## orthorhombic Lu2Al3P3S3 (Pmm2, orthorhombic)
N12 results
calculated lowest direct band-gap energy E_dir: 1.862 eV

## SiSe2 (P-3m1), +0.75% biaxial strain in the (0001) plane
M06-SX results
calculated lowest direct band-gap energy E_dir: 2.070 eV
harmonic mean of the directional hole effective masses: 0.349 m₀

## rhombohedral NaTaF6 (sodium tantalum fluoride) (R-3m, rhombohedral)
DD-r2SCANH results
calculated lowest direct band-gap energy E_dir: 12.41 eV
median ħω of optical transitions: 18.24 eV

## InGaSSe2 (P3m1), on the lattice of InSbSSe2
DFT-HSE06 results
calculated lowest direct band-gap energy E_dir: 1.191 eV

## monoclinic Ba2LaTaO6 (barium lanthanum tantalum oxide) (C2/m, monoclinic), uniaxial strain ε = +1% along [100]
MN12-SX results
calculated lowest direct band-gap energy E_dir: 5.250 eV

## ferroelectric LiTaO3, under +1.12% shear between [0001] and [11-20]
DFT-r2SCAN results
calculated lowest direct band-gap energy E_dir: 4.301 eV
measured: unstrained LiTaO3 (R3c): smallest direct gap 4.9 eV (298 K)

## tetragonal LuScCu2O2Se2 (P4mm, tetragonal)
RS-DDH results
calculated lowest direct band-gap energy E_dir: 2.061 eV
median ħω of optical transitions: 6.052 eV

## trigonal BaAlGeH (P3m1, trigonal), uniaxial strain ε = +1.5% along [0001]
GW (G0W0 from PBE) results
calculated lowest direct band-gap energy E_dir: 1.561 eV

## rhombohedral ordered GaSe0.5S0.5 (R3m, rhombohedral), biaxially strained by +2% in the (0001) plane
GW (G0W0 from PBEsol) results
calculated lowest direct band-gap energy E_dir: 1.714 eV

## ZrGeO4 (P4/nbm), +1% biaxial strain in the (001) plane
DSH results
calculated lowest direct band-gap energy E_dir: 6.486 eV

## orthorhombic KO (potassium oxide) (Cmce, orthorhombic), uniaxial strain ε = -0.75% along [100]
DFT-HSE06 results
calculated lowest direct band-gap energy E_dir: 4.122 eV
harmonic mean of the directional hole effective masses: 3.989 m₀
E_strained − E_unstrained: 0.240 meV/atom
stress along the uniaxial loading direction (positive for tension): -0.425 GPa

## triclinic C14H14N4O4 (P-1, triclinic), 2 GPa
HSE06+D3 results
calculated lowest direct band-gap energy E_dir: 3.116 eV

## monoclinic SnF4 (tin fluoride) (C2/c, monoclinic)
rVV10 results
calculated lowest direct band-gap energy E_dir: 2.755 eV

## orthorhombic CO2 (Cmce, orthorhombic), 4 GPa
HSE06+D3(BJ) results
calculated lowest direct band-gap energy E_dir: 9.419 eV

## CaHfNb2O8 (I-4m2)
DD-r2SCANH results
calculated lowest direct band-gap energy E_dir: 5.928 eV
median ħω of optical transitions: 10.67 eV

## Pd3Ta2S8 (P-3m1)
HSE06+D3(BJ) results
calculated lowest direct band-gap energy E_dir: 2.327 eV

## tetragonal CuInTe2 (copper indium telluride) (I-42d, tetragonal)
PBEsol0 results
calculated lowest direct band-gap energy E_dir: 1.449 eV
measured: band gap 0.95 eV (chalcopyrite, 298 K)

## monoclinic Ca2ZnNSb (P2_1/m, monoclinic), +1% biaxial strain in (100), no Poisson relaxation
DFT-PBEsol results
calculated lowest direct band-gap energy E_dir: 0.726 eV

## triclinic C7H5NS5 (P-1, triclinic)
M06-SX results
remark: doubtful: the cells may differ in a second way, such as a distortion that only some of them made, so their differences needn't come from the stated change
calculated lowest direct band-gap energy E_dir: 2.227 eV

## Y3ScO6 (R-3), +2.25% biaxial strain in the (10-10) plane
TASK results
calculated lowest direct band-gap energy E_dir: 6.079 eV

## tetragonal intermetallic CsRbCa2Bi2 (P4mm, tetragonal)
GW (G0W0 from HSE06) results
calculated lowest direct band-gap energy E_dir: 2.194 eV

## tetragonal InGa2AlSb4 (indium gallium aluminum antimonide) (I-4, tetragonal)
DFT-PBEsol results
calculated lowest direct band-gap energy E_dir: 0.255 eV

## bismuthinite (Bi2S3) (Pnma), -1.5% biaxial strain in the (100) plane
HSE06+D3(BJ) results
calculated lowest direct band-gap energy E_dir: 2.026 eV
measured: Bi2S3 (Pnma): smallest direct gap 1.7 eV (electrodeposited film)

## triclinic C6H6N4O2 (P-1, triclinic), biaxially strained by +1% in the (100) plane
HISS results
calculated lowest direct band-gap energy E_dir: 4.704 eV